[SOGGA] tetragonal ZrNi2Cu (I4/mmm, tetragonal), point defect Va_Zr[0], supercell size: 32 atoms: mean density of states in a window of roughly ±0.4 eV centred on EF = 0.522 states/eV per atom
[PBEsol] CrMn2Co (Fm-3m) (remark: doubtful): mean density of states in a window of roughly ±0.4 eV centred on EF = 0.620 states/eV per atom, spin polarisation near the Fermi level = 31.71 %, maximum local spin moment = 2.333 Bohr magnetons
[LDA] tetragonal ZnSnBi2 (I-42d, tetragonal): mean density of states in a window of roughly ±0.4 eV centred on EF = 0.146 states/eV per atom
[r2SCAN] orthorhombic Sr2Zn4In3Ge (C222, orthorhombic): mean density of states in a window of roughly ±0.4 eV centred on EF = 0.359 states/eV per atom
[AM05] tetragonal YScSe2 (P4/mmm, tetragonal): mean density of states in a window of roughly ±0.4 eV centred on EF = 0.624 states/eV per atom
[OFR2] MnSnSb2O8 (Cmmm) (remark: not the ground state): mean density of states in a window of roughly ±0.4 eV centred on EF = 0.165 states/eV per atom, spin polarisation near the Fermi level = 82.72 %, maximum local spin moment = 4.303 Bohr magnetons
[PBEsol] L12 NbRu3 (Pm-3m): mean density of states in a window of roughly ±0.4 eV centred on EF = 1.103 states/eV per atom
[PBEsol] La4Ge2As (I-42d), Bi substituting for As, 1 in 4: mean density of states in a window of roughly ±0.4 eV centred on EF = 0.707 states/eV per atom
[HSE06] Nb2MoGa2 (P4/mbm), neutral Nb-on-Ga antisite, 30-atom cell: mean density of states in a window of roughly ±0.4 eV centred on EF = 0.363 states/eV per atom
[r2SCAN] rhombohedral Au6CuIn3 (R-3, rhombohedral), point defect Ga_Au (next to 5 Au, 1 Cu and 5 In), sublattice concentration 1/24: mean density of states in a window of roughly ±0.4 eV centred on EF = 0.298 states/eV per atom
[vdW-DF3-opt1] cubic Hf6Zr2N (Fm-3m, cubic), point defect W_Hf, sublattice concentration 1/24: mean density of states in a window of roughly ±0.4 eV centred on EF = 1.095 states/eV per atom
[r2SCAN] Si4C (Imm2): mean density of states in a window of roughly ±0.4 eV centred on EF = 0.054 states/eV per atom
[vdW-DF2] trigonal CaCu2As2 (P-3m1, trigonal), point defect Si_As, sublattice concentration 1/18: mean density of states in a window of roughly ±0.4 eV centred on EF = 0.636 states/eV per atom
[r2SCAN] cubic Rh6SnSb (Fm-3m, cubic), point defect In_Sn, sublattice concentration 1/4: mean density of states in a window of roughly ±0.4 eV centred on EF = 0.917 states/eV per atom
[TM] Sr3Ca5 (Cmmm), Y substituting for Sr (next to 10 Ca and 2 Sr), 8.33% Y: mean density of states in a window of roughly ±0.4 eV centred on EF = 1.276 states/eV per atom
[PBEsol] orthorhombic FeCoPtNi (Pmmm, orthorhombic), point defect Cu_Co, 12.5% Cu substitution: mean density of states in a window of roughly ±0.4 eV centred on EF = 0.840 states/eV per atom, spin polarisation near the Fermi level = -37.94 %, cell spin magnetic moment = 42.98 Bohr magnetons, maximum local spin moment = 2.881 Bohr magnetons
[r2SCAN+SOC] hexagonal YV6Sn6 (P6/mmm, hexagonal), point defect Ga_Sn (6-fold site), sublattice concentration 1/18: mean density of states in a window of roughly ±0.4 eV centred on EF = 0.583 states/eV per atom
[PBEsol] tetragonal ZnAl5S8 (I-4m2, tetragonal): mean density of states in a window of roughly ±0.4 eV centred on EF = 0.170 states/eV per atom
[BLYP] hexagonal TiMo7N8 (P-6m2, hexagonal): mean density of states in a window of roughly ±0.4 eV centred on EF = 0.425 states/eV per atom
[HSE12s] ScHfIrRh (F-43m), neutral Ir-on-Hf antisite, 32-atom cell: mean density of states in a window of roughly ±0.4 eV centred on EF = 0.452 states/eV per atom
[SCAN] rhombohedral CaB2NbO6 (R-3, rhombohedral): mean density of states in a window of roughly ±0.4 eV centred on EF = 0.679 states/eV per atom
[r2SCAN] Sb4Se3 (R-3m), Te substituting for Se (site 3 of 3), 16.7% Te: mean density of states in a window of roughly ±0.4 eV centred on EF = 0.098 states/eV per atom
[r2SCAN] Zr2Ti3NbN6 (Pmm2): mean density of states in a window of roughly ±0.4 eV centred on EF = 0.416 states/eV per atom
[PBEsol] Sc3NiC4 (Immm), Ti substituting for Sc (8-fold site), 1 in 12: mean density of states in a window of roughly ±0.4 eV centred on EF = 0.321 states/eV per atom
[PBEsol] hexagonal BaPtCu (P-6m2, hexagonal), point defect Va_Cu[0], supercell size: 24 atoms: mean density of states in a window of roughly ±0.4 eV centred on EF = 0.427 states/eV per atom
[r2SCAN] hexagonal Ba3In5 (P6_3/mmc, hexagonal): mean density of states in a window of roughly ±0.4 eV centred on EF = 0.486 states/eV per atom
[PBEsol] orthorhombic V3C (Cmcm, orthorhombic), point defect Cr_V (15-fold site), sublattice concentration 1/18: mean density of states in a window of roughly ±0.4 eV centred on EF = 0.582 states/eV per atom
[HSEsol] cubic HfTaAl4 (F-43m, cubic): mean density of states in a window of roughly ±0.4 eV centred on EF = 0.363 states/eV per atom
[MS0] cubic HfWCr4 (F-43m, cubic), point defect Va_Cr[0], supercell size: 24 atoms: mean density of states in a window of roughly ±0.4 eV centred on EF = 0.840 states/eV per atom
[PBEsol] tetragonal YZnGa2 (P4/mmm, tetragonal), point defect Ca_Y, sublattice concentration 1/8: mean density of states in a window of roughly ±0.4 eV centred on EF = 0.360 states/eV per atom
[HSE06] hexagonal Mo5Ge3C (P6_3/mcm, hexagonal), point defect W_Mo (8-fold site), sublattice concentration 1/20: mean density of states in a window of roughly ±0.4 eV centred on EF = 0.504 states/eV per atom
[PBEsol] monoclinic ZrTi4 (C2/m, monoclinic), point defect Sc_Ti, sublattice concentration 1/24: mean density of states in a window of roughly ±0.4 eV centred on EF = 1.528 states/eV per atom